Calculated properties

Calculations on the reaction SiH2Cl2* → SiHCl2* + H* on Co/Si-terminated CoSi(100) precovered with 3.2 Me-amd per nm² (1.56 nm² cell, Me-amd: N,N'-dimethylacetamidinate) with harmonic transition-state theory on RPBE//rev-vdW-DF2 (remark: the layer has a lower arrangement that the search missed; any barrier to entering the layer is left out; only an estimate, as no saddle converged) yield a log10 γ (reaction probability per gas-phase collision with the surface, no blocking by the layer, 300 °C) of -17.1.

Calculations on the reaction RhCl(PF3)2* → Rh(PF3)2* + Cl* on Rh(111) precovered with 23.5 B per nm² (1.57 nm² cell) with harmonic transition-state theory on optB88-vdW//rev-vdW-DF2 (remark: the same calculation in rev-vdW-DF2 missed its lab check on clean surfaces' barriers; the layer has a lower arrangement that the search missed; the surface itself rearranges; the search may have missed a lower arrangement of the layer; no saddle, and the path may rise further; may be too fast, as any rise to the separated fragments isn't counted) yield a log10 of the reactive sticking probability at 300 °C of 0.0.

With harmonic transition-state theory on optB88-vdW//rev-vdW-DF2, we obtain for the reaction Ru(dmpd)2* → Ru(CH3C(CH)CHC(CH2)CH3)(dmpd)* + H* on Ru(0001) precovered with 7.5 O per nm² (1.59 nm² cell, dmpd: 2,4-dimethylpentadienyl) (remark: the same calculation in rev-vdW-DF2 missed its lab check on clean surfaces' barriers; any barrier to entering the layer is left out; may be too fast, as any rise to the separated fragments isn't counted) a log10 γ (reaction probability per gas-phase collision with the surface, no blocking by the layer, 300 °C) of 0.0.

With harmonic transition-state theory on rev-vdW-DF2, we obtain for the elementary step CH₃CH(CH₃)OH* → CH₃CH(CH₃)O* + H* over Mo(110) in the presence of 1.7 adsorbed PhEt molecules per nm² (1.75 nm² cell, PhEt: ethylbenzene) (remark: this method missed its lab check on clean surfaces' barriers; the search may have missed a lower arrangement of the layer; any barrier to entering the layer is left out; may be too fast, as any rise to the separated fragments isn't counted) a log10 γ (reaction probability per gas-phase collision with the surface, no blocking by the layer, 300 °C) of 0.0.

With harmonic transition-state theory on optB88-vdW//rev-vdW-DF2, we obtain for the reaction IrCp(CO)2* → Ir(cyclo[CCHCHCHCH])(CO)2* + H* on Ir(211) precovered with 5.5 H per nm² (1.82 nm² cell) (remark: the same calculation in rev-vdW-DF2 missed its lab check on clean surfaces' barriers; may be too fast, as any rise to the separated fragments isn't counted) a log10 γ (reaction probability per gas-phase collision with the surface, no blocking by the layer, 300 °C) of 0.0.

Calculations on the reaction Si₃H₈* → SiH₃SiH₂* + SiH₃* on Si-terminated tetragonal WSi₂(112) precovered with 14.5 Si per nm² (1.24 nm² cell) with harmonic transition-state theory on optB88-vdW//rev-vdW-DF2 (remark: the same calculation in rev-vdW-DF2 missed its lab check on clean surfaces' barriers; the layer rearranges into a lower form than its reference; the search may have missed a lower arrangement of the layer) yield a log10 of the reactive sticking probability at 300 °C of -6.8.

Calculations on the SiH₄* → SiH₃* + H* step on Si-terminated t-MoSi₂(112) at a PF₃ precoverage of 4.0 nm⁻² (1.24 nm² cell) with harmonic transition-state theory on r2SCAN+rVV10//rev-vdW-DF2 (remark: the same calculation in rev-vdW-DF2 missed its lab check on clean surfaces' barriers; the layer has a lower arrangement that the search missed; the surface itself rearranges; counts from the reactant's rearranged layer; the top may be too high, as its layer is in a higher form than the reactant's; the search may have missed a lower arrangement of the layer) yield a log10 γ (reaction probability per gas-phase collision with the surface, no blocking by the layer, 300 °C) of -5.7.

With harmonic transition-state theory on rev-vdW-DF2, we obtain for the reaction Si3H8* → SiH3SiH2* + SiH3* on Si-terminated HfSi(210) (axes b < c < a) (remark: this method missed its lab check on barriers) a log10 of the reactive sticking probability at 300 °C of 0.0.